First-principles data

Within HSE06@PBE, Cs$_{2}$PbSnCl$_{6}$ (P4/m) (-3% uniaxial strain along [110], other dimensions held) is found to have a calculated band gap of 1.85 eV.
ScGeSbTe$_{4}$ (Cmme) was studied in PET-OMat-S (machine-learned potential), where its formation energy equals -0.38 eV per atom.
21R-silicon carbide (+4.5% shear strain between [0001] and [1-100]) was studied in GGA-PBEsol, where its mean electron effective mass equals 0.45 electron masses. Experiment gives unstrained SiC (α, wurtzite, P63mc) an electron mass of 0.6 m_e.
Within rev-vdW-DF2, SnBi$_{4}$Te$_{7}$ (P$\bar{3}$m1) (+3.6% biaxial strain in the (0001) plane) is found to have a volume of 35.3 Å³ per atom.